| compound | space group | system | functional | remark | result |
|---|---|---|---|---|---|
| a-SiO2 slab with 4.1 surface OH per nm² | - | reaction [C2H5O]* + MoCl5 → Cl* + [C2H5O]MoCl4 at a full inhibitor layer of ethanol (bound by EtOH + OH* → C2H5O* + H2O; 3.4 per nm²), 1.45 nm² supercell | rev-vdW-DF2//r2SCAN+rVV10 | not checked against measurements; one patch of a glass that a learned potential made; the slab has a lower form | transition-state energy relative to the separated reactants 0.48 eV; activation barrier relative to the adsorbed state 1.03 eV; reaction energy from the separated reactants to the adsorbed products -0.70 eV; ΔE, separated reactants → separated products 0.01 eV |
| HCl-adsorbed a-HfO2 (10.0 HCl/nm², initially bare surface) | - | 1.20 nm² surface cell | r2SCAN+rVV10 | a rebuilt layer, which a real surface needn't reach; from a provisional projection; one patch of a glass that a learned potential made | ICOHP(H-O), mean for added H bonded to 1 O -8.96 eV; mean ICOBI per H–O bond, added H with 1 O neighbors 0.73 |
| InGaZnO4 (IGZO) | P2/m | point defect Os_Ga, Ga and Zn ordered in rows, charge +3, spin 1, about Cs symmetry, nucleus: O with 1 Ga at 1.93 Å, 1 Os at 2.06 Å and 2 Zn at 2.10 Å, 2.06 Å from the atom with the most spin | r2SCAN on HSE06 geometries | - | site spin magnetisation (Voronoi-cell integration) 0.041 electrons |
| Cl-passivated Si(001)-(2×1) with rebonded SB step edges | - | reaction SiH3(g) + Cl* → SiH3Cl(g) (abstraction by a radical) at a surface Si atom that is rebonded to a step, 4.73 nm² surface cell | HSE06-D3(BJ)//r2SCAN+rVV10 with a ωB97M-V cluster correction | r2SCAN+rVV10 missed its lab check on barriers; a barrierless path may exist | overall reaction barrier, maximum energy rise from any state to a subsequent state, including product desorption 0.45 eV |
| Ru(0001)-(1×1)-H with H in all fcc hollows | - | C atom (in C4HF6; bonded to F and 2 C) of reacted hexafluorobutadiene (turned into C4HF6 (with H from the slab, on Ru)), adsorbed at an areal density of 0.99/nm² | PBEsol ΔSCF on r2SCAN+rVV10 geometries | its lab check passed, but had no case like this; other products may be lower | Fermi-referenced C 1s XPS binding energy calibrated to a single measured peak 286.65 eV |